DFT results

Task: estimate the DFT-PBEsol result for the (100) face of Ni2PtF8 (nickel platinum fluoride) (space group C2/m) (thickness t = 9.2 Å) (remark: not the ground state).
Answer: maximum local spin moment 1.636 Bohr magnetons

Task: estimate the rVV10 result for InSn intermetallic (space group P-6m2) (remark: doubtful: it includes the strain energy of another functional's geometry).
Answer: E_f 0.07 eV per atom

Q: What does vdW-DF give for PtPd3In4 intermetallic (space group R3)?
A: The DOS within ~0.4 eV of EF is 0.293 states/eV per atom.

Task: estimate the HISS result for Zr2AgIn intermetallic (space group P4/mmm).
Answer: calculated band gap 0.00 eV

Q: What does DFT-PBEsol give for a film, in (101) orientation, of Fe6Co2N (iron cobalt nitride) (ca. 8 Å thick, in the ordered crystal's own setting, outermost Co sites occupied by Cu)?
A: The DOS within ~0.2 eV of EF is 0.965 states/eV per atom, the spin polarization near the Fermi level is -45.68 % and the maximum local spin moment is 2.345 Bohr magnetons.

Q: What does DFT-PBEsol give for BaS2 (barium sulfide) (space group C2/c)?
A: The E_f is -1.48 eV per atom.

Q: What does HSE06+D3(BJ) give for a 2D sheet of IrNi3Se8 (iridium nickel selenide) (space group P-3m1) (thickness of 3 layers)?
A: The DOS within ~0.2 eV of EF is 0.170 states/eV per atom.

Q: What does HSEsol give for a neutral Mo antisite on the Nb site in NbMo4Pt2Cu intermetallic (space group P-4m2) (32-site supercell)?
A: The DOS within ~0.4 eV of EF is 0.547 states/eV per atom.

Q: What does HSE03 give for the (11-20) surface of Ag6TeO6 (space group R-3) (5.1 Å film)?
A: The calculated band gap is 0.79 eV.

Task: estimate the hybrid DFT (HSE06) result for a Cd-for-Ti substitution in TiPd2 intermetallic (space group I4/mmm) (1-in-9 replacement).
Answer: DOS within ~0.4 eV of EF 0.453 states/eV per atom

Q: What does hybrid DFT (HSE06) give for a (100) film of Pd2In3 (about 11 Å thick)?
A: The calculated band gap is 0.00 eV.

Task: estimate the PET-OMat-S (machine-learned potential) result for La2Ni2AsP (space group P-6m2).
Answer: elastic stiffness constant C44 44.40 GPa, Poisson's ratio (Voigt–Reuss–Hill average) 0.317, polycrystalline P-wave velocity 4.747 km s⁻¹, polycrystalline transverse sound velocity 2.459 km s⁻¹ and θD^el 302.4 K

Task: estimate the DFT (LDA) result for NaSr2O6I (space group Fm-3m).
Answer: VRH shear modulus G 62.36 GPa, modulus of elasticity (Hill average) 156.3 GPa, elastic stiffness constant C11 217.0 GPa, elastic stiffness constant C12 49.90 GPa, elastic stiffness constant C44 51.19 GPa and Poisson's ratio (Voigt–Reuss–Hill average) 0.253

Q: What does PET-MAD-S 1.6 (machine-learned potential) give for the (100) face of BeCN2 (space group I-4m2) (thickness t = 14.8 Å)?
A: The γ_surf is 0.37 J/m^2.

Q: What does rVV10 give for a Ge-for-Te substitution (next to 1 Ti and 2 Zr) in ordered Zr0.5Ti0.5Te2 (space group P2/m) (1-in-16 replacement)?
A: The substitutional energy is 1.92 eV.

Q: What does DFT (r2SCAN) give for a Se-for-Sb substitution (site 1 of 3) in GaIn5P3Sb3 (space group P3m1) (1-in-9 replacement)?
A: The cell length a is 4.361 angstrom, the lattice parameter c is 21.27 angstrom, the mean dopant–neighbour distance over the 4 closest atoms is 2.749 angstrom and the atomic volume change ΔΩ/Ω0 is -0.350 %.